Computed values

HSE06 run on LaCoBN in P4/nmm, C substituting for B, 1 in 8 finished: density of states within about 0.4 eV of the Fermi level = 0.073 states/eV per atom
PBEsol run on Mn2Pt6Ni in Fmmm, orthorhombic (remark: not the ground state) finished: density of states within about 0.4 eV of the Fermi level = 0.956 states/eV per atom, spin polarisation near the Fermi level = 35.76 %, largest spin moment on one atom = 3.355 μB
OFR2 run on Cr2AlC in R3m, V substituting for Cr (site 2 of 2), 1 in 14 finished: density of states within about 0.4 eV of the Fermi level = 0.838 states/eV per atom
optPBE-vdW run on YLuSi2 in Pm finished: density of states within about 0.4 eV of the Fermi level = 0.511 states/eV per atom, energy of mixing from YSi and LuSi in the Cmcm structure = 6.621 meV/atom
PBEsol run on Hf2V3Rh in R-3m, rhombohedral, neutral antisite Rh on the Hf sublattice, 24-atom cell finished: density of states within about 0.4 eV of the Fermi level = 1.065 states/eV per atom
SCAN+rVV10 run on VMoMn4 in F-43m, cubic finished: density of states within about 0.4 eV of the Fermi level = 1.279 states/eV per atom
HSE06 run on Ti2Rh9Cu in P4/mmm, tetragonal, neutral Rh vacancy (site 1 of 4), 48-atom cell finished: density of states within about 0.4 eV of the Fermi level = 0.587 states/eV per atom
PBEsol run on MgCdSSe in P4/mmm, tetragonal, Au replacing Mg, 1 in 8 finished: density of states within about 0.4 eV of the Fermi level = 0.125 states/eV per atom
r2SCAN run on NbAu2 in I4/mmm, tetragonal, neutral Au vacancy, 27-atom cell finished: density of states within about 0.4 eV of the Fermi level = 0.698 states/eV per atom
GAM run on NpSi3 in P4/mmm finished: density of states within about 0.4 eV of the Fermi level = 1.073 states/eV per atom, largest spin moment on one atom = 2.990 μB
BEEF-vdW run on Pt2BiSbSe2 in Pm, monoclinic (remark: doubtful: the average over energy may be far from the value at the Fermi level itself, and can even change the other way) finished: density of states within about 0.4 eV of the Fermi level = 0.454 states/eV per atom
WC run on Co8Ni in I4/mmm, tetragonal, neutral antisite Ni on the Co sublattice (next to 11 Co and 1 Ni), 27-atom cell finished: density of states within about 0.4 eV of the Fermi level = 1.158 states/eV per atom, spin polarisation near the Fermi level = -66.32 %, net spin moment of the cell = 40.63 μB, largest spin moment on one atom = 1.729 μB
PBEsol run on Ag2SnBiTe4 in P2/m, monoclinic, neutral antisite Ag on the Sn sublattice, 32-atom cell finished: density of states within about 0.4 eV of the Fermi level = 0.404 states/eV per atom
r2SCAN run on Ba3Au4Cu2 in C2/m, monoclinic, Fe replacing Cu, 1 in 6 finished: density of states within about 0.4 eV of the Fermi level = 0.441 states/eV per atom, spin polarisation near the Fermi level = -10.05 %, net spin moment of the cell = 3.018 μB, largest spin moment on one atom = 3.103 μB
LDA run on Mn3FeB4 in Pm, monoclinic finished: density of states within about 0.4 eV of the Fermi level = 0.635 states/eV per atom, spin polarisation near the Fermi level = -3.97 %, largest spin moment on one atom = 1.760 μB
PBEsol run on ε-titanium monoxide, Pb replacing Ti (3-fold site), 1 in 18 finished: density of states within about 0.4 eV of the Fermi level = 0.226 states/eV per atom